DFT results

r²SCAN+rVV10 gives triclinic Ag1 O6 V2 in P-1, triclinic a volume per atom of 11.4 Å3/atom.
HSE06 predicts that orthorhombic Bi1 F1 S1 in Pnma, orthorhombic has a calculated direct gap Eg^dir of 2.05 eV.
r2SCAN gives YThCu4 in Imm2 a calculated band gap of 0.00 eV.
r2SCAN gives CsRaOs4P4 in P4/mmm a volume per atom of 21.9 Å3/atom.
r2SCAN predicts that rhombohedral S1 Sb1 Y2 in R-3m, rhombohedral has an average interband ε2 from 800 to 2500 nm of 9.7, a spectrally averaged (700–1350 nm) volume-normalised absorption of a small nanosphere in water of 14.1 μm² per μm³ and a spectrally averaged (400–700 nm) volume-normalised absorption of a small nanosphere in water of 14.5 μm² per μm³.
r²SCAN+D4 gives monoclinic As1 H1 O2 in P2₁/c, monoclinic a net spin moment of 0.00 μB/atom.
r2SCAN gives monoclinic F1 K1 O2 Te1 in P2₁/m, monoclinic a volume per atom of 20.2 Å3/atom.
r²SCAN, of the electrons alone, at long wavelengths gives β-B₂O₃ a birefringence Δn of 0.029 and a refractive index of 1.704. Experimentally, B2O3 (amorphous) has a refractive index of 1.4597 (at 589 nm, 298 K, glass annealed 14 h at 498.6 K). Experimentally, B2O3 (hexagonal, P3121) has a size of the birefringence of 0.033.